Simulation summary

r2SCAN meta-GGA run on A15 Zr3Hg finished: density of states at the Fermi energy = 0.73 per eV per atom
r²SCAN+U run on CaLa3Fe4O12 [No. 6] finished: density of states at the Fermi energy = 0.13 per eV per atom
r²SCAN+rVV10 run on PtAu2Bi4 [Cmmm] finished: density of states at the Fermi energy = 0.43 per eV per atom
r2SCAN meta-GGA run on CaHfNi4Si4 [P4/mmm] finished: density of states at the Fermi energy = 0.51 per eV per atom
r2SCAN meta-GGA run on BaLaB12 [No. 225] finished: density of states at the Fermi energy = 0.073 per eV per atom
r2SCAN meta-GGA run on Zr5TaGe4 [P4/m] finished: density of states at the Fermi energy = 0.60 per eV per atom
r2SCAN meta-GGA run on Sr2Pt4Ge3P [No. 115] finished: density of states at the Fermi energy = 0.44 per eV per atom
r²SCAN+rVV10 run on cubic perovskite CsAuCl3 finished: density of states at the Fermi energy = 0.18 per eV per atom
r2SCAN meta-GGA run on ThIr3B2 [No. 191] finished: density of states at the Fermi energy = 0.31 per eV per atom
r2SCAN meta-GGA run on Ti4Mo2Ge3C3 [No. 15] finished: density of states at the Fermi energy = 0.48 per eV per atom
r2SCAN meta-GGA run on Ti4Pd2Zn [R-3m] finished: density of states at the Fermi energy = 0.59 per eV per atom
r2SCAN meta-GGA run on Ca2PdGa5 [Cmcm] finished: density of states at the Fermi energy = 0.26 per eV per atom
r²SCAN+U run on Li3Fe2O6 [No. 12] finished: density of states at the Fermi energy = 0.054 per eV per atom
r2SCAN meta-GGA run on RhV2Se4 [C2/m] finished: density of states at the Fermi energy = 0.44 per eV per atom
r2SCAN meta-GGA run on V2Mn4Ga3C3 [No. 15] finished: density of states at the Fermi energy = 0.46 per eV per atom
r2SCAN meta-GGA run on CoAl3 [No. 136] finished: density of states at the Fermi energy = 0.21 per eV per atom
r2SCAN meta-GGA run on FeCo3 [No. 123] finished: density of states at the Fermi energy = 0.62 per eV per atom
r2SCAN meta-GGA run on Sc2Ir5B2P [No. 127] finished: density of states at the Fermi energy = 0.21 per eV per atom
r2SCAN meta-GGA run on CeTcSi [No. 62] finished: density of states at the Fermi energy = 1.21 per eV per atom
r2SCAN meta-GGA run on TaRh2Zn [No. 225] finished: density of states at the Fermi energy = 0.67 per eV per atom
r2SCAN meta-GGA run on FeRh3Al4 [No. 123] finished: density of states at the Fermi energy = 0.15 per eV per atom
r2SCAN meta-GGA run on Sc2TaRu3 [No. 65] finished: density of states at the Fermi energy = 0.28 per eV per atom
r2SCAN meta-GGA run on CuV2Te4 [No. 6] finished: density of states at the Fermi energy = 0.44 per eV per atom
r2SCAN meta-GGA run on Sr2Pd4Ge3Si [P-4m2] finished: density of states at the Fermi energy = 0.44 per eV per atom